1. HfO2 (#29), aluminum-for-hafnium substitution paired with a tantalum-for-hafnium substitution: PBE0 binding energy (positive if they attract) (Al_Hf(0) + Ta_Hf(+1) → Al_Hf–Ta_Hf(+1)) 0.26 eV, binding energy (positive if they attract) (Al_Hf(-1) + Ta_Hf(+1) → Al_Hf–Ta_Hf(0)) 0.41 eV, binding energy (positive if they attract) (Al_Hf(-1) + Ta_Hf(0) → Al_Hf–Ta_Hf(-1)) 0.08 eV, binding energy (positive if they attract) (Al_Hf(-1) + Ta_Hf(-1) → Al_Hf–Ta_Hf(-2)) -0.09 eV
2. monoclinic Ga2O3, aluminum-for-gallium substitution paired with a lithium-for-gallium substitution: HSE06 binding energy (positive if they attract) (Al_Ga(0) + Li_Ga(+1) → Al_Ga–Li_Ga(+1)) 0.06 eV, binding energy (positive if they attract) (Al_Ga(0) + Li_Ga(0) → Al_Ga–Li_Ga(0)) -0.01 eV, binding energy (positive if they attract) (Al_Ga(0) + Li_Ga(-1) → Al_Ga–Li_Ga(-1)) -0.01 eV, binding energy (positive if they attract) (Al_Ga(0) + Li_Ga(-2) → Al_Ga–Li_Ga(-2)) 0.03 eV
3. sapphire (Al2O3), carbon-for-aluminum substitution paired with a zinc-for-aluminum substitution: PBE0 (remark: C_Al–Zn_Al(-3) has rearranged away from the named sites; the host may rearrange around C_Al–Zn_Al(-3); the host may rearrange around C_Al(-2)) binding energy (positive if they attract) (C_Al(-2) + Zn_Al(-1) → C_Al–Zn_Al(-3)) 0.12 eV
4. monoclinic ZrO2 (#14), aluminum-for-zirconium substitution paired with a gallium-for-zirconium substitution: PBE0 (remark: the host may rearrange around Al_Zr–Ga_Zr(+1); the host may rearrange around Al_Zr(+1)) binding energy (positive if they attract) (Al_Zr(+1) + Ga_Zr(0) → Al_Zr–Ga_Zr(+1)) 1.71 eV
5. ordered Hf0.5Zr0.5O2 (#7), lanthanum-for-hafnium substitution paired with a tungsten-for-hafnium substitution, ordered alloy phase: HSE06 binding energy (positive if they attract) (Fermi level at mid-gap) 0.51 eV, binding energy (positive if they attract) (between neutral defects) 3.03 eV
6. α-quartz SiO2, fluorine-for-oxygen substitution paired with the oxygen vacancy: HSE06 (remark: F_O–v_O(+3) may not be converged) binding energy (positive if they attract) (Fermi level at the valence band's top) -0.80 eV